Computed values

| Formula | Symmetry | System | Functional | Remark | Energy of formation [eV] |
|---|---|---|---|---|---|
| tetragonal CrRu2Co | P4/mmm | neutral B_i, 32-atom supercell, referenced to the pure elements | r²SCAN | doubtful | 0.36 |
| Ca2Zn7Al | P-4m2 | neutral Ca vacancy, 30-atom cell, from the pure elements | HSE06 | doubtful: it includes the strain energy of another functional's geometry | 2.96 |